CsK2P [Fm-3m], K vacancy / a hydrogen-like model (on r2SCAN+rVV10's band mass) (remark: a hydrogen-like estimate) / acceptor energy level EA measured from the top of the valence band 0.05 eV / energy separation between the deepest defect level and the nearest band edge 0.05 eV
InSi8P [R3m], B on Si's site / r2SCAN, against HSE06's band edges / acceptor energy level EA measured from the top of the valence band 0.05 eV / energy separation between the deepest defect level and the nearest band edge 0.05 eV